formula; space group; system; functional; remark; computed band gap [eV]
Mo4SeS7; Cm; +1.5% biaxial strain in the (001) plane; GFN1-xTB (tight binding); doubtful: it relaxed to a cell whose proportions differ from the given one's by over 8%; 0.8
SnHf2SiO8; No. 6; -; HSE06@PBE; -; 4.7